r2SCAN+rVV10 predicts that the Cu(111)/w-Al0.75Y0.25N(0001)/Cu(111) capacitor in short circuit (monodomain ferroelectric 8 cation layers thick, fcc Cu strained to be commensurate with it, less abundant cation ordered into zigzag chains, sharp interfaces) (remark: not checked against measurements) has an out-of-plane internal field E_int in the film (positive if parallel to the polarization) of 0.6 MV/cm.
r2SCAN-D4/SMD//B3LYP-D4 gives the aqueous cleavage of the Si-N bond of Si(CH3)(OH)2-NHSiH3 (a cluster model of SiCN) by HF2⁻ (3 further explicit waters, etchant at 1 mol/L, associative path) (remark: this method missed its lab check; the change with temperature is unreliable; ωB97M-V's Si-N barriers are far below those from measured etch rates) a log₁₀(k_TST/s⁻¹) per bond (80 °C, [etchant] = 1 M) of 2.9.
LAK on r2SCAN geometries predicts that a Ga atom (neighbours O at 1.80, 1.82 and 1.86 Å; H at 1.69 Å; nearest metal Ga at 3.15 Å; 1.69 Å from the defect) at an O vacancy holding one H (charge -1; as H on metal; the missing O was bonded to 3 In and 1 Ga; nearest metals Zn at 1.4 Å, In at 1.8 Å, In at 2.3 Å, Ga at 3.0 Å and Ga at 3.5 Å) in a-InGaZnO4 at a low density of 5.53 g/cm³ (remark: such values missed their lab check; a learned potential made the glass; metals trap two of the electrons, and in HSE06 such forms are almost never as stable as charge +1; includes a lasting rearrangement of the glass) has a C_Q (e²qQ/h) of ⁷¹Ga of -20.4 MHz and a quadrupole asymmetry parameter η of 0.76.
r2SCAN-D4//ωB97X-D3(BJ) gives the gas-phase dissociation SiH2(NEt2) → SiH(NEt2) + H (remark: not checked against measurements) a D_0 of 2.35 eV.
PBE0-D3(BJ)//ωB97X-D3(BJ) predicts that the formation of the loosely bound complex NBr2⁻ and a free Br atom by DEA to NBr3 in the gas phase (remark: not checked against measurements) has a thermochemical threshold at 0 K of -1.19 eV.
rev-vdW-DF2 predicts that the band of the bend of SiH bonded to Ge and two Si (2 modes per cell) at the reacting site after the step H* + H* → H2(g) (with one atom from each of two neighbouring top atoms that aren't dimerised (SiH-H and GeH-H); each site atom also has an outer H) on Si(001)-(2×1) surface covered with adsorbed hydrogen (A_cell = 2.4 nm²) (remark: not checked against measurements; the product may have lower forms) has an infrared intensity per cell for polarization perpendicular to the surface of 0.1 km/mol.
RPBE//rev-vdW-DF2 predicts that CH3C(CH3)CH3 adsorbed on N/Ti-terminated TiN(100) (remark: the same calculation in rev-vdW-DF2 missed its lab check) has a formation energy (reference species: CH4(g), H2(g)) of 3.71 eV.
scalar-relativistic r2SCAN predicts that a pair of neutral C and Zn atoms in vacuum (most stable electronic state found) has a highest occupied one-electron energy level at an internuclear separation of 0.9 Å of -5.43 eV, a highest occupied one-electron energy level at an internuclear separation of 1 Å of -5.84 eV, a highest occupied one-electron energy level at an internuclear separation of 1.1 Å of -5.93 eV, a highest occupied one-electron energy level at an internuclear separation of 1.2 Å of -5.99 eV, a highest occupied one-electron energy level at an internuclear separation of 1.3 Å of -6.03 eV and a highest occupied one-electron energy level at an internuclear separation of 1.4 Å of -6.07 eV.
ωB97M-V//ωB97X-D3(BJ) predicts that gaseous Rh(EtCp) (name: (ethylcyclopentadienyl)rhodium) has an energy change of the cation on relaxation from the neutral geometry of -0.21 eV and an anion energy change on optimisation from the neutral molecule's geometry of -0.04 eV.
HSE06 on r2SCAN geometries gives an O atom (bonded to 1 In, 1 Ga and 2 Zn; 2.96 Å from the defect) at interstitial H (charge -1; as H on metal; nearest metals Zn at 1.6 Å, In at 2.1 Å, Zn at 2.6 Å, Zn at 2.7 Å and Zn at 3.1 Å) in In-Ga-Zn oxide (amorphous, 3:1:2 metal atomic ratio) (remark: such values missed their lab check; a learned potential made the glass; usually not the lowest form at this charge) an electric quadrupole coupling constant C_Q of the O-17 nucleus of -2.95 MHz.
ωB97M-V//ωB97X-D3(BJ) gives dissociative electron ionisation of an isolated ReO3Br molecule into ReO3⁺, atomic bromine and 2 outgoing electrons (remark: not checked against measurements) a thermochemical threshold at 0 K of 14.15 eV.
DFT-LDA predicts that tetragonal (P42/nmc) HfO2 with Al on 3.12% of the cation sites and Nb on 3.12% of the cation sites (stress-free, one quasi-random Hf30AlNbO64 cell) (remark: the same calculation in r2SCAN+rVV10 missed its lab check) has a ΔE relative to the polar Pca2_1 phase of 48.4 meV per formula unit.